Relaxed structures from a DFT study of interstitial B at the Si core of the basal 30° Shockley partial in SiC (P63mc)

They can include metastable forms and reference structures, such as a clean host or a free molecule. Learned potentials proposed many of the starting structures, and made any amorphous part.

The defect in the dipole's cell (BC448Si448, charge -3), relaxed in r2SCAN:
897
Lattice="19.1785 -20.1684 -0.681 18.2296 20.1684 0.7312 0 0 12.3107" pbc="T T T"
C 24.387 -2.793 0.033
Si 11.864 0.265 0.036
C 19.035 -2.833 0.144
Si 20.798 -2.196 0.108
C 15.389 -0.331 0.073
C 17.276 -17.957 0.202
Si 20.838 -17.334 0.203
C 20.889 -5.353 0.233
Si 19.099 -4.729 0.219
Si 15.484 -2.219 0.182
C 15.556 -15.434 0.292
C 20.891 -15.442 0.258
Si 19.118 -14.814 0.269
C 19.147 -12.915 0.302
C 24.507 -12.928 0.331
Si 15.59 -12.293 0.33
Si 20.931 -12.294 0.304
C 15.594 -10.405 0.325
C 20.933 -10.399 0.309
Si 17.371 -9.775 0.304
Si 22.715 -9.765 0.334
C 17.36 -7.881 0.28
C 22.703 -7.862 0.325
Si 15.581 -7.264 0.293
Si 20.916 -7.245 0.283
C 15.558 -5.378 0.263
Si 13.779 -4.757 0.304
Si 24.489 -4.69 0.256
C 13.737 -2.865 0.268
Si 10.247 -2.317 0.33
C 13.811 -12.904 0.365
C 10.259 -10.394 0.422
C 26.29 -10.408 0.405
Si 12.039 -9.778 0.372
C 12.033 -7.895 0.35
Si 10.254 -7.287 0.411
Si 26.281 -7.235 0.442
C 10.249 -5.416 0.415
Si 28.075 -9.777 0.475
C 28.073 -7.872 0.512
C 26.276 -5.347 0.455
Si 8.479 -4.785 0.491
C 8.486 -2.908 0.531
C 31.713 -5.374 0.639
Si 29.945 -4.712 0.611
Si 8.664 0.251 0.588
C 3.225 -2.847 0.671
C 30.103 -2.836 0.725
Si 5.001 -2.22 0.651
C 5.077 -0.329 0.747
B 27.557 -2.292 0.799
Si 31.837 -2.199 0.762
Si 3.329 0.316 0.779
C 31.916 -0.299 0.871
Si 35.433 0.323 0.854
Si 30.173 0.354 0.939
C 3.429 2.202 0.877
Si 7.05 2.786 0.937
C 8.849 2.115 0.985
C 30.218 2.249 1.033
Si 33.745 2.843 0.971
C 7.093 4.685 1.005
Si 5.305 5.335 0.975
Si 28.48 2.943 1.124
Si 10.696 5.294 1.128
Si 32.022 5.37 1.071
C 10.694 7.209 1.14
Si 7.115 7.857 1.059
C 28.491 4.812 1.152
Si 26.716 5.411 1.222
C 26.712 7.293 1.221
Si 12.475 7.847 1.217
Si 28.492 7.898 1.165
C 12.473 9.743 1.231
Si 24.929 10.397 1.221
C 24.931 12.278 1.217
C 25.002 2.245 1.279
Si 12.518 2.785 1.344
Si 23.231 2.86 1.337
C 12.497 4.682 1.258
C 17.863 4.725 1.346
C 23.184 4.751 1.3
Si 16.075 5.347 1.322
Si 21.407 5.37 1.325
C 16.054 7.243 1.286
C 21.386 7.263 1.3
Si 17.829 7.874 1.303
Si 23.158 7.893 1.274
C 17.822 9.762 1.295
C 23.152 9.774 1.26
Si 14.257 10.383 1.273
Si 19.6 10.398 1.291
C 14.271 12.278 1.298
C 19.609 12.289 1.301
Si 12.492 12.91 1.276
Si 17.834 12.914 1.316
Si 23.161 12.908 1.267
C 23.178 14.789 1.3
Si 21.414 15.43 1.341
Si 25.102 0.333 1.365
C 14.335 2.189 1.407
C 19.699 2.217 1.4
Si 17.913 2.837 1.406
C 17.864 14.8 1.352
Si 16.094 15.437 1.361
C 16.152 17.331 1.426
Si 17.935 17.965 1.432
C 23.355 -0.298 1.468
Si 19.801 0.322 1.503
C 18.014 19.857 1.506
Si 23.547 -2.18 1.612
C 18.052 -0.321 1.552
Si 14.444 0.298 1.586
C 19.936 -17.96 1.728
Si 18.171 -17.331 1.749
C 16.385 -2.848 1.721
C 21.749 -2.818 1.654
Si 18.14 -2.21 1.669
C 12.658 -0.353 1.683
C 18.22 -15.44 1.803
Si 16.451 -14.811 1.832
Si 21.796 -14.821 1.807
C 21.824 -12.919 1.842
Si 18.257 -12.294 1.844
C 18.261 -10.403 1.842
Si 20.04 -9.771 1.843
C 14.693 -7.884 1.841
C 20.028 -7.873 1.823
Si 18.246 -7.255 1.811
C 18.22 -5.367 1.77
C 23.587 -5.327 1.809
Si 16.437 -4.741 1.783
Si 21.788 -4.714 1.76
Si 12.823 -2.234 1.798
C 16.477 -12.914 1.862
Si 12.929 -12.281 1.913
Si 23.61 -12.3 1.866
C 12.929 -10.4 1.904
C 23.609 -10.403 1.881
Si 14.704 -9.776 1.866
Si 25.393 -9.773 1.939
Si 12.912 -7.269 1.877
Si 23.601 -7.23 1.867
C 12.891 -5.382 1.859
Si 11.112 -4.759 1.937
C 11.064 -2.834 1.944
Si 9.367 -9.778 1.968
C 9.363 -7.901 1.955
C 25.382 -7.872 1.961
Si 7.591 -7.277 2.016
C 7.6 -5.403 2.041
Si 27.224 -4.761 2.03
Si 28.988 -7.252 2.069
C 29.019 -5.371 2.105
Si 5.84 -4.751 2.104
C 27.375 -2.935 2.146
Si 7.665 -2.257 2.113
Si 32.608 -4.727 2.201
C 5.878 -2.859 2.163
Si 2.354 -2.207 2.223
Si 29.141 -2.132 2.224
C 7.826 -0.369 2.191
C 32.694 -2.833 2.296
Si 34.467 -2.201 2.306
C 2.426 -0.315 2.298
Si 0.674 0.321 2.326
Si 6.025 0.291 2.275
Si 27.652 0.496 2.31
C 34.543 -0.307 2.389
Si 32.784 0.331 2.43
C 6.128 2.175 2.445
Si 4.345 2.819 2.434
C 29.315 -0.276 2.5
C 32.855 2.221 2.51
C 4.398 4.712 2.497
Si 9.779 2.727 2.614
Si 31.101 2.862 2.573
C 9.792 4.646 2.632
C 31.131 4.753 2.616
Si 8 5.308 2.57
C 8.013 7.22 2.604
C 27.624 2.338 2.691
Si 29.373 5.407 2.683
C 29.38 7.291 2.696
Si 9.796 7.844 2.671
C 9.794 9.747 2.702
Si 25.864 2.902 2.79
C 25.831 4.784 2.776
Si 13.393 5.326 2.8
Si 24.061 5.39 2.823
C 13.378 7.226 2.771
C 18.723 7.253 2.847
C 24.047 7.279 2.809
Si 15.156 7.862 2.816
Si 20.496 7.882 2.839
Si 25.823 7.899 2.765
C 15.15 9.753 2.817
C 20.489 9.768 2.827
C 25.818 9.775 2.751
Si 11.579 10.38 2.764
Si 16.93 10.391 2.833
Si 22.265 10.401 2.804
C 11.59 12.277 2.798
C 22.271 12.288 2.808
Si 15.164 12.911 2.847
Si 20.5 12.914 2.84
C 26.064 -0.289 2.938
C 11.605 2.135 2.885
C 22.354 2.226 2.891
Si 15.233 2.823 2.935
Si 20.576 2.845 2.923
C 15.189 4.712 2.861
C 20.527 4.735 2.875
Si 18.745 5.359 2.878
C 16.942 12.285 2.851
C 15.201 14.799 2.889
C 20.524 14.798 2.875
Si 18.757 15.435 2.9
Si 22.453 0.328 2.993
C 17.03 2.206 2.953
C 18.806 17.327 2.961
C 15.395 -0.335 3.114
C 20.698 -0.311 3.053
Si 17.139 0.311 3.064
C 19.049 -2.834 3.214
C 24.477 -2.803 3.218
Si 15.481 -2.223 3.244
Si 20.821 -2.2 3.174
C 17.277 -17.956 3.282
Si 20.84 -17.335 3.278
C 20.892 -15.443 3.336
Si 19.119 -14.814 3.347
C 15.558 -5.379 3.335
C 20.894 -5.354 3.306
Si 19.103 -4.73 3.293
C 13.735 -2.87 3.323
Si 26.283 -2.145 3.344
Si 11.786 0.256 3.285
C 15.558 -15.433 3.371
C 13.812 -12.904 3.443
C 19.147 -12.915 3.379
C 24.505 -12.927 3.409
Si 15.591 -12.293 3.406
Si 20.931 -12.294 3.381
C 15.594 -10.405 3.4
C 20.934 -10.4 3.386
Si 12.039 -9.778 3.448
Si 17.37 -9.776 3.38
Si 22.716 -9.766 3.411
C 12.033 -7.895 3.427
C 17.359 -7.882 3.355
C 22.704 -7.862 3.401
Si 15.581 -7.265 3.369
Si 20.918 -7.245 3.359
Si 13.779 -4.76 3.376
Si 24.492 -4.705 3.355
C 10.259 -10.392 3.499
C 26.291 -10.411 3.487
Si 10.253 -7.289 3.479
Si 26.281 -7.246 3.521
C 10.247 -5.418 3.485
C 26.275 -5.364 3.522
Si 28.076 -9.778 3.554
C 28.073 -7.873 3.589
Si 8.476 -4.792 3.58
C 8.474 -2.919 3.641
Si 10.226 -2.316 3.591
C 31.692 -5.359 3.714
Si 29.915 -4.699 3.678
C 3.227 -2.847 3.743
Si 5.003 -2.219 3.72
C 30.001 -2.808 3.786
Si 31.785 -2.189 3.835
C 5.086 -0.328 3.791
Si 3.333 0.315 3.838
Si 8.591 0.265 3.835
Si 35.436 0.324 3.936
C 31.885 -0.292 3.965
Si 30.127 0.365 4.034
C 3.432 2.201 3.952
Si 7.035 2.803 4.024
C 8.814 2.139 4.082
C 30.215 2.251 4.12
Si 33.747 2.845 4.052
C 7.085 4.695 4.085
Si 5.302 5.338 4.053
Si 32.024 5.371 4.149
Si 7.115 7.855 4.139
C 10.215 -0.508 4.152
Si 28.477 2.917 4.211
C 28.488 4.799 4.232
Si 10.697 5.295 4.204
C 10.695 7.209 4.218
Si 28.492 7.902 4.242
C 12.502 4.687 4.33
Si 26.718 5.412 4.296
C 26.713 7.294 4.296
Si 12.475 7.848 4.297
Si 23.157 7.895 4.35
C 12.472 9.745 4.312
C 23.152 9.775 4.336
Si 24.93 10.399 4.297
C 24.932 12.28 4.294
Si 23.162 12.909 4.342
Si 25.119 0.357 4.44
C 24.997 2.255 4.35
Si 12.532 2.795 4.415
Si 23.224 2.861 4.409
C 17.861 4.724 4.423
C 23.182 4.752 4.376
Si 16.073 5.346 4.399
Si 21.405 5.371 4.401
C 16.053 7.242 4.365
C 21.386 7.264 4.378
Si 17.829 7.874 4.38
C 17.822 9.762 4.373
Si 14.254 10.386 4.351
Si 19.6 10.398 4.368
C 14.264 12.284 4.376
C 19.609 12.289 4.379
Si 12.483 12.919 4.351
Si 17.834 12.914 4.394
C 17.865 14.8 4.432
C 23.179 14.79 4.373
Si 16.095 15.437 4.442
Si 21.415 15.431 4.416
C 23.358 -0.293 4.535
C 14.352 2.19 4.479
C 19.694 2.216 4.474
Si 17.908 2.835 4.482
C 16.158 17.33 4.515
Si 17.938 17.965 4.516
C 18.029 -0.32 4.625
Si 14.529 0.297 4.646
Si 19.784 0.32 4.573
C 18.016 19.857 4.588
C 21.728 -2.822 4.734
Si 18.128 -2.21 4.734
Si 23.508 -2.18 4.707
C 12.842 -0.37 4.739
C 19.94 -17.96 4.806
Si 18.173 -17.331 4.828
C 18.215 -5.367 4.842
Si 21.782 -4.719 4.837
C 16.37 -2.845 4.792
C 18.221 -15.439 4.881
Si 16.452 -14.81 4.91
Si 21.793 -14.816 4.886
C 16.476 -12.913 4.94
C 21.823 -12.916 4.92
Si 18.258 -12.294 4.921
Si 23.61 -12.299 4.944
C 18.26 -10.403 4.92
Si 14.709 -9.78 4.943
Si 20.039 -9.772 4.92
C 14.704 -7.896 4.918
C 20.026 -7.875 4.898
Si 18.243 -7.256 4.887
Si 23.597 -7.235 4.948
C 12.925 -5.421 4.936
C 23.578 -5.34 4.892
Si 16.431 -4.74 4.858
Si 12.868 -2.262 4.872
Si 12.93 -12.278 4.99
C 12.93 -10.397 4.981
C 23.61 -10.401 4.959
Si 9.369 -9.773 5.047
Si 25.394 -9.769 5.02
C 9.367 -7.893 5.034
C 25.382 -7.866 5.044
Si 12.929 -7.289 4.954
Si 11.152 -4.839 5.011
Si 27.19 -4.667 5.05
C 11.164 -3.01 5.013
C 27.2 -2.743 4.998
Si 7.59 -7.279 5.096
Si 28.969 -7.225 5.145
C 7.592 -5.407 5.121
C 28.98 -5.324 5.178
Si 5.831 -4.756 5.182
C 5.846 -2.872 5.242
Si 7.602 -2.249 5.195
Si 32.592 -4.722 5.276
Si 2.363 -2.207 5.302
Si 29.038 -2.152 5.283
C 7.615 -0.36 5.291
C 32.659 -2.83 5.364
Si 34.45 -2.2 5.38
C 2.446 -0.315 5.375
Si 0.683 0.321 5.404
Si 5.929 0.306 5.367
C 29.174 -0.26 5.537
C 34.54 -0.306 5.464
Si 32.784 0.332 5.499
C 6.104 2.188 5.526
Si 4.335 2.83 5.513
C 32.854 2.222 5.588
Si 31.101 2.866 5.649
C 4.392 4.72 5.576
Si 8.003 5.308 5.647
Si 9.796 2.741 5.683
C 9.798 4.653 5.709
C 31.132 4.756 5.694
C 8.014 7.22 5.684
Si 9.796 7.846 5.75
C 27.588 2.377 5.763
Si 29.376 5.416 5.753
C 29.382 7.296 5.771
Si 25.822 7.904 5.841
C 9.792 9.751 5.781
C 25.818 9.779 5.828
Si 11.573 10.391 5.842
C 10.242 -0.516 5.891
C 11.636 2.153 5.944
Si 25.834 2.937 5.858
C 15.187 4.711 5.941
C 25.822 4.806 5.851
Si 13.39 5.324 5.881
Si 24.052 5.403 5.9
C 13.376 7.226 5.85
C 18.722 7.255 5.924
C 24.043 7.287 5.886
Si 15.154 7.863 5.894
Si 20.494 7.885 5.915
C 15.148 9.756 5.895
C 20.489 9.77 5.904
Si 16.928 10.393 5.911
Si 22.266 10.403 5.881
C 11.575 12.297 5.875
C 16.938 12.288 5.928
C 22.273 12.29 5.885
Si 15.158 12.915 5.925
Si 20.501 12.915 5.918
C 25.936 -0.271 6.007
C 17.027 2.206 6.034
C 22.344 2.235 5.964
Si 15.229 2.822 6.015
Si 20.568 2.849 5.997
C 20.523 4.738 5.951
Si 18.743 5.36 5.954
C 15.189 14.804 5.965
C 20.526 14.799 5.953
Si 18.759 15.436 5.978
C 18.813 17.328 6.041
C 20.681 -0.31 6.118
Si 22.43 0.339 6.053
Si 27.59 0.556 6.125
Si 20.777 -2.2 6.235
C 15.386 -0.331 6.224
Si 11.864 0.265 6.191
Si 17.134 0.311 6.16
C 19.02 -2.837 6.28
C 24.407 -2.798 6.302
Si 15.48 -2.22 6.332
C 17.276 -17.956 6.358
Si 20.839 -17.333 6.359
C 15.557 -15.432 6.448
C 20.892 -15.442 6.415
Si 19.119 -14.813 6.425
C 17.359 -7.881 6.434
Si 15.581 -7.264 6.447
Si 20.914 -7.249 6.435
C 15.557 -5.378 6.416
C 20.884 -5.359 6.379
Si 19.094 -4.731 6.367
Si 24.467 -4.696 6.436
C 13.735 -2.865 6.42
Si 26.186 -2.121 6.397
C 13.811 -12.901 6.521
C 19.147 -12.914 6.458
C 24.508 -12.927 6.487
Si 15.591 -12.291 6.485
Si 20.93 -12.294 6.459
C 15.594 -10.404 6.48
C 20.932 -10.4 6.464
Si 12.039 -9.777 6.528
Si 17.371 -9.775 6.458
Si 22.714 -9.767 6.489
C 12.034 -7.894 6.506
C 22.699 -7.868 6.478
Si 13.778 -4.758 6.458
Si 10.248 -2.317 6.486
C 10.26 -10.391 6.577
C 26.292 -10.405 6.566
Si 28.073 -9.765 6.63
Si 10.254 -7.287 6.566
Si 26.284 -7.205 6.59
C 10.249 -5.415 6.571
C 26.276 -5.292 6.581
Si 8.479 -4.785 6.647
C 28.067 -7.852 6.667
C 8.487 -2.908 6.687
Si 8.664 0.251 6.743
C 31.674 -5.347 6.79
Si 29.89 -4.688 6.754
C 3.228 -2.847 6.827
C 29.921 -2.793 6.845
Si 5.002 -2.22 6.807
Si 31.75 -2.19 6.898
C 5.078 -0.329 6.903
Si 3.33 0.316 6.935
C 31.881 -0.295 7.022
Si 35.432 0.324 7.01
C 3.43 2.202 7.033
Si 30.137 0.344 7.092
C 8.849 2.115 7.141
Si 7.05 2.786 7.093
Si 33.746 2.845 7.128
Si 5.305 5.336 7.131
C 30.2 2.246 7.186
C 7.093 4.685 7.161
Si 32.024 5.375 7.227
Si 7.116 7.859 7.217
Si 28.477 2.972 7.286
C 28.491 4.831 7.306
Si 10.696 5.295 7.285
C 10.694 7.211 7.297
Si 28.493 7.902 7.32
C 24.97 2.297 7.414
C 12.497 4.682 7.414
Si 26.713 5.426 7.373
C 16.053 7.244 7.442
C 26.712 7.303 7.373
Si 12.474 7.853 7.374
Si 23.155 7.899 7.428
C 12.468 9.753 7.389
C 17.821 9.764 7.45
C 23.152 9.777 7.414
Si 14.251 10.391 7.428
Si 19.599 10.4 7.446
Si 24.93 10.398 7.376
C 24.932 12.279 7.373
Si 12.473 12.928 7.43
Si 23.162 12.908 7.422
Si 25.016 0.411 7.5
Si 12.519 2.785 7.499
Si 23.203 2.885 7.484
C 17.861 4.727 7.5
C 23.171 4.768 7.453
Si 16.073 5.348 7.476
Si 21.397 5.379 7.479
C 21.382 7.269 7.456
Si 17.828 7.876 7.457
C 14.256 12.29 7.454
C 19.608 12.291 7.456
Si 17.832 12.915 7.471
C 17.861 14.802 7.508
C 23.179 14.789 7.456
Si 16.09 15.439 7.517
Si 21.416 15.431 7.496
C 23.294 -0.284 7.611
Si 19.786 0.323 7.65
C 14.336 2.189 7.562
C 19.694 2.219 7.552
Si 17.909 2.838 7.56
C 16.149 17.331 7.585
Si 17.934 17.965 7.59
Si 23.395 -2.18 7.745
C 18.042 -0.322 7.702
Si 14.446 0.297 7.74
C 18.013 19.858 7.662
C 21.647 -2.824 7.788
Si 18.127 -2.211 7.813
C 12.659 -0.353 7.839
C 19.936 -17.959 7.884
Si 18.172 -17.33 7.904
C 18.217 -5.367 7.921
Si 16.434 -4.741 7.936
Si 21.762 -4.719 7.91
C 16.376 -2.849 7.87
C 18.22 -15.439 7.958
Si 16.452 -14.81 7.987
Si 21.797 -14.819 7.963
C 16.477 -12.913 8.017
C 21.826 -12.916 7.998
Si 18.257 -12.294 7.999
Si 23.612 -12.295 8.022
C 18.261 -10.403 7.998
C 23.613 -10.395 8.037
Si 14.704 -9.775 8.021
Si 20.039 -9.771 7.998
C 14.694 -7.882 7.996
C 20.026 -7.874 7.977
Si 12.913 -7.268 8.033
Si 18.244 -7.256 7.965
Si 23.591 -7.235 8.022
C 12.892 -5.381 8.015
C 23.564 -5.347 7.964
Si 12.824 -2.234 7.954
Si 12.929 -12.279 8.069
C 12.929 -10.399 8.059
Si 9.368 -9.777 8.124
Si 25.397 -9.754 8.095
C 9.364 -7.9 8.111
C 25.387 -7.838 8.116
Si 11.112 -4.759 8.093
Si 27.174 -4.623 8.147
C 11.065 -2.834 8.1
C 27.15 -2.687 8.103
Si 7.591 -7.277 8.172
Si 28.962 -7.21 8.227
C 7.6 -5.403 8.197
C 28.967 -5.303 8.263
Si 5.841 -4.751 8.259
C 5.88 -2.859 8.319
Si 7.665 -2.257 8.269
C 7.827 -0.369 8.346
Si 32.586 -4.72 8.352
C 32.644 -2.826 8.425
Si 2.356 -2.207 8.378
Si 34.441 -2.199 8.448
Si 29.027 -2.143 8.408
Si 6.025 0.291 8.43
C 2.427 -0.315 8.453
C 34.533 -0.306 8.537
Si 0.674 0.322 8.481
Si 27.606 0.56 8.476
C 29.253 -0.274 8.644
Si 32.773 0.331 8.578
C 6.128 2.175 8.6
Si 4.346 2.82 8.589
C 32.849 2.222 8.66
Si 31.096 2.866 8.723
C 4.399 4.714 8.653
Si 8.001 5.309 8.726
C 27.602 2.379 8.842
Si 9.779 2.727 8.769
C 9.792 4.646 8.787
C 31.13 4.756 8.767
Si 29.373 5.413 8.842
C 8.014 7.222 8.76
Si 9.795 7.851 8.826
Si 25.838 2.945 8.933
C 25.825 4.812 8.924
C 13.378 7.228 8.925
C 29.38 7.295 8.853
Si 25.821 7.903 8.921
C 9.79 9.758 8.857
C 25.818 9.777 8.907
Si 11.57 10.396 8.92
C 25.942 -0.134 9.022
C 11.605 2.134 9.04
C 22.338 2.245 9.045
C 15.189 4.712 9.016
C 20.519 4.742 9.03
Si 13.393 5.327 8.954
Si 18.74 5.362 9.033
Si 24.051 5.406 8.977
C 18.72 7.256 9.001
C 24.043 7.289 8.963
Si 15.155 7.865 8.97
Si 20.492 7.888 8.994
C 15.148 9.757 8.97
C 20.488 9.772 8.982
Si 16.928 10.394 8.988
Si 22.265 10.403 8.96
C 11.569 12.305 8.955
C 16.937 12.289 9.005
C 22.272 12.289 8.963
Si 15.157 12.917 9.002
Si 20.5 12.915 8.995
C 15.186 14.806 9.04
C 20.524 14.799 9.03
Si 22.41 0.348 9.141
C 17.031 2.206 9.11
Si 15.233 2.823 9.091
Si 20.563 2.854 9.077
Si 18.757 15.435 9.054
C 18.808 17.327 9.115
C 20.668 -0.308 9.205
Si 17.14 0.31 9.222
C 24.237 -2.804 9.274
Si 20.762 -2.198 9.319
Si 25.918 -1.975 9.335
C 15.396 -0.335 9.271
C 17.275 -17.957 9.434
Si 20.84 -17.334 9.433
Si 19.091 -4.73 9.449
C 19.011 -2.836 9.367
Si 15.483 -2.223 9.4
Si 11.787 0.255 9.44
C 15.557 -15.433 9.524
C 20.893 -15.442 9.492
Si 19.119 -14.813 9.502
C 19.147 -12.914 9.535
Si 20.931 -12.293 9.536
C 20.932 -10.4 9.542
Si 17.371 -9.775 9.536
C 17.36 -7.88 9.511
Si 15.581 -7.264 9.526
Si 20.913 -7.247 9.514
C 15.559 -5.378 9.492
C 20.882 -5.356 9.461
Si 13.78 -4.76 9.532
Si 24.445 -4.681 9.499
C 13.737 -2.869 9.479
C 13.811 -12.903 9.598
C 24.506 -12.923 9.564
Si 15.591 -12.292 9.561
C 15.594 -10.405 9.555
C 26.291 -10.403 9.639
Si 12.039 -9.778 9.604
Si 22.714 -9.766 9.567
C 12.034 -7.895 9.583
C 22.699 -7.866 9.557
Si 10.254 -7.289 9.635
C 10.248 -5.418 9.641
C 10.259 -10.391 9.655
Si 28.071 -9.763 9.707
C 28.067 -7.848 9.746
Si 26.284 -7.185 9.674
C 26.279 -5.248 9.683
Si 8.477 -4.792 9.735
Si 10.227 -2.316 9.747
Si 29.901 -4.689 9.842
C 8.475 -2.919 9.797
C 31.683 -5.352 9.869
C 3.227 -2.847 9.898
C 29.949 -2.798 9.937
Si 5.003 -2.219 9.875
C 5.086 -0.328 9.946
Si 31.76 -2.187 9.976
Si 3.333 0.315 9.993
Si 8.591 0.265 9.991
C 31.88 -0.291 10.106
Si 35.433 0.324 10.085
C 3.432 2.201 10.108
Si 30.127 0.371 10.174
C 8.814 2.139 10.237
Si 7.035 2.804 10.18
Si 33.745 2.845 10.203
C 7.085 4.696 10.24
Si 5.302 5.34 10.208
C 10.216 -0.507 10.307
C 30.21 2.256 10.259
Si 32.023 5.372 10.303
Si 7.115 7.86 10.293
Si 28.468 2.914 10.378
C 28.485 4.799 10.388
Si 10.697 5.296 10.358
C 10.695 7.211 10.371
Si 12.475 7.85 10.449
Si 28.491 7.902 10.399
C 24.932 12.28 10.45
Si 25.05 0.481 10.548
C 24.967 2.337 10.49
C 12.502 4.687 10.484
C 23.169 4.775 10.531
Si 26.715 5.412 10.456
C 16.053 7.243 10.519
C 21.381 7.272 10.533
C 26.712 7.295 10.453
Si 17.828 7.875 10.536
Si 23.155 7.897 10.507
C 12.47 9.749 10.463
C 17.822 9.763 10.527
C 23.152 9.777 10.493
Si 14.252 10.389 10.505
Si 19.599 10.399 10.524
Si 24.93 10.399 10.454
C 14.26 12.288 10.53
C 19.609 12.29 10.534
Si 12.478 12.925 10.509
Si 17.833 12.915 10.548
Si 23.162 12.909 10.498
C 23.179 14.79 10.528
C 14.353 2.19 10.635
C 19.695 2.218 10.635
Si 12.532 2.795 10.57
Si 17.908 2.836 10.64
Si 23.203 2.896 10.563
C 17.861 4.725 10.58
Si 16.073 5.346 10.555
Si 21.397 5.383 10.557
C 17.862 14.801 10.584
Si 16.091 15.438 10.592
Si 21.415 15.431 10.571
C 23.323 -0.272 10.672
Si 19.784 0.322 10.738
C 16.15 17.331 10.654
Si 17.934 17.965 10.663
C 18.013 19.858 10.74
Si 23.385 -2.175 10.811
C 18.03 -0.32 10.789
Si 14.531 0.297 10.804
C 21.649 -2.822 10.879
Si 18.128 -2.209 10.902
C 12.844 -0.369 10.896
C 19.938 -17.961 10.96
Si 18.172 -17.332 10.982
C 18.22 -15.44 11.035
Si 21.793 -14.815 11.042
Si 18.244 -7.254 11.045
C 18.216 -5.364 11.003
C 23.567 -5.338 11.042
Si 16.431 -4.739 11.017
Si 21.765 -4.718 10.992
C 16.371 -2.844 10.955
Si 12.87 -2.262 11.028
Si 16.451 -14.811 11.064
C 16.476 -12.913 11.095
C 21.823 -12.914 11.076
Si 12.928 -12.28 11.146
Si 18.257 -12.294 11.077
Si 23.611 -12.296 11.1
C 12.93 -10.399 11.137
C 18.26 -10.402 11.076
C 23.611 -10.397 11.115
Si 14.709 -9.781 11.099
Si 20.039 -9.771 11.076
C 14.704 -7.896 11.074
C 20.026 -7.872 11.056
Si 12.93 -7.289 11.11
Si 23.592 -7.231 11.098
C 12.926 -5.421 11.092
Si 9.368 -9.774 11.203
Si 25.395 -9.76 11.168
C 9.366 -7.893 11.189
C 25.384 -7.848 11.187
Si 11.153 -4.839 11.167
C 11.165 -3.01 11.169
Si 7.59 -7.279 11.251
Si 28.985 -7.242 11.308
C 7.592 -5.407 11.277
C 29.021 -5.36 11.349
Si 5.831 -4.756 11.338
Si 27.246 -4.707 11.303
Si 32.601 -4.726 11.428
C 5.846 -2.872 11.398
Si 7.602 -2.249 11.351
C 7.615 -0.36 11.446
C 32.672 -2.831 11.497
Si 2.361 -2.207 11.455
Si 34.456 -2.201 11.521
C 2.444 -0.315 11.529
Si 5.929 0.306 11.522
Si 29.151 -2.108 11.577
C 34.543 -0.307 11.613
Si 0.681 0.32 11.557
Si 32.788 0.331 11.648
C 27.503 -2.904 11.699
Si 25.935 -1.955 11.652
C 29.247 -0.237 11.686
C 6.104 2.188 11.681
C 32.854 2.221 11.738
Si 4.335 2.83 11.668
C 4.392 4.72 11.73
Si 9.796 2.742 11.838
Si 31.101 2.863 11.798
C 31.13 4.754 11.846
Si 8.003 5.308 11.801
C 8.013 7.221 11.837
C 27.599 2.329 11.916
C 9.798 4.653 11.864
Si 29.373 5.409 11.911
C 29.38 7.292 11.927
Si 9.796 7.847 11.902
C 9.792 9.752 11.932
C 10.242 -0.516 12.047
C 25.901 -0.16 12.049
Si 25.853 2.915 12.022
C 25.826 4.794 12.012
Si 13.391 5.323 12.035
C 13.377 7.225 12.003
C 24.045 7.284 12.042
Si 15.155 7.862 12.048
Si 25.822 7.901 11.999
C 15.149 9.753 12.047
C 25.819 9.777 11.984
Si 11.578 10.384 11.997
Si 22.265 10.402 12.038
C 11.587 12.283 12.033
C 22.272 12.29 12.041
C 11.636 2.153 12.099
C 22.354 2.237 12.126
C 15.188 4.711 12.097
C 20.525 4.738 12.108
Si 18.744 5.36 12.111
Si 24.056 5.398 12.058
C 18.722 7.254 12.079
Si 20.494 7.885 12.073
C 20.489 9.77 12.06
Si 16.929 10.392 12.066
C 16.941 12.286 12.082
Si 15.162 12.912 12.079
Si 20.5 12.915 12.073
C 15.196 14.801 12.117
C 20.525 14.8 12.107
Si 18.758 15.436 12.132
Si 22.451 0.34 12.221
C 17.029 2.206 12.192
Si 15.23 2.822 12.171
Si 20.574 2.849 12.158
C 18.809 17.328 12.191
C 20.697 -0.307 12.288
Si 17.137 0.312 12.322
Si 27.619 0.456 12.312
